First-principles data

diamond-cubic Ge in Fd-3m, N on Ge's site next to Si on Ge's site, at the measured lattice, charge 0, spin 1/2, about Cs symmetry, nucleus: Ge with 4 Ge at 2.45 Å, 4.0 Å from the atom with the most spin, mean of 2 alike
functional: r2SCAN on HSE06 geometries
remark: the isotropic part lacks core polarization
⁷³Ge Fermi contact hyperfine interaction: -13.3 MHz
anisotropic ⁷³Ge hyperfine coupling constant b (A∥ = a + 2b): -2.09 MHz